Simulation summary

| crystal | symmetry | theory | mass density [g/cm3] | formation energy with respect to competing phases [meV atom⁻¹] | cohesion energy [eV per atom] |
|---|---|---|---|---|---|
| β-TaON | P21/c | r²SCAN | 10.95 | -53 | 7.37 |